formula & symmetry & functional & energy per atom referenced to the P1 structure [meV per atom] \\
\hline
stishovite (O$_{2}$Si) & - & WC & -106.8 \\
tetragonal O$_{3}$W & P4/ncc & DFT-PBE & -37.18 \\